Formula, Space group, Functional, Result
Ba2ScNbO6, "P4/mmm, no. 123", DFT (r2SCAN), V/N 14.1 A^3/atom
wurtzite Si0.5Ge0.5, -, DFT (PBE), lowest zone-center optical phonon frequency (negative if imaginary) 70.11 cm⁻¹